Computed values

Pb2ZrNbO6 (#123), +2% biaxial strain in the (001) plane, other dimensions held / SevenNet-0 (machine-learned potential) / strain energy: 12.79 meV atom⁻¹ / average in-plane stress (σ_xx + σ_yy)/2 (tensile > 0): 6.727 GPa